First-principles data

Q: What does r2SCAN+U give for a randomly mixed alloy of (V0.25Rh0.75)2O3 (R-3c)?
A: The mean atomic volume is 10.5 Å^3/atom.